Simulation summary

When GdC2 (I4/mmm) is calculated with DFT (PBEsol), the spin contribution to the Gd magnetic moment is 6.81 μ_B.
We ran HSE06+D3 on hexagonal Gd5Si3 (P6_3/mcm) and found that its spin contribution to the Gd magnetic moment is 7.30 μ_B.
When orthorhombic CdGdCsSe3 (Cmcm) is calculated with r2SCAN+rVV10, the spin contribution to the Gd magnetic moment is 6.99 μ_B.
When Gd3Ga5O12 (Ia-3d) is calculated with vdW-DF2, the spin contribution to the Gd magnetic moment is 6.84 μ_B.
When tetragonal Rh2GdSi2 (I4/mmm) is calculated with B3LYP, the spin contribution to the Gd magnetic moment is 7.15 μ_B.
When monoclinic Ca4GdO10B3 (Cm) is calculated with optB86b-vdW, the spin contribution to the Gd magnetic moment is 6.78 μ_B.
When orthorhombic HgGdCsSe3 (Cmcm) is calculated with B3LYP, the spin contribution to the Gd magnetic moment is 7.00 μ_B.
We ran r2SCAN meta-GGA on tetragonal GdLiF4 (I4_1/a) and found that its spin contribution to the Gd magnetic moment is 6.87 μ_B.
When GdCd4O(BO3)3 (Cm) is calculated with HSEsol, the spin contribution to the Gd magnetic moment is 6.84 μ_B.
When hexagonal AgGdGe (P-62m) is calculated with revPBE, the spin contribution to the Gd magnetic moment is 6.98 μ_B.
We ran PBE0 on monoclinic GdNO5H2 (P2_1) and found that its spin contribution to the Gd magnetic moment is 6.90 μ_B.
When K3GdF6 (P21/c) is calculated with r2SCAN+D3, the spin contribution to the Gd magnetic moment is 6.83 μ_B.
We ran r2SCANh on zircon-type VGdO4 and found that its spin contribution to the Gd magnetic moment is 6.90 μ_B.
When orthorhombic PdGd (Cmcm) is calculated with DFT (PBEsol), the spin contribution to the Gd magnetic moment is 6.97 μ_B.
We ran optB88-vdW on perovskite ScGdO3 and found that its spin contribution to the Gd magnetic moment is 6.79 μ_B.
We ran r2SCAN meta-GGA on B2 RhGd and found that its spin contribution to the Gd magnetic moment is 7.10 μ_B and its spin contribution to the Rh magnetic moment is 0.38 μ_B.